Task: estimate the DFT-PBEsol result for HgMnF2 (C2/m).
Answer: mean distance from the F site to its 3 nearest neighbours 2.133 Å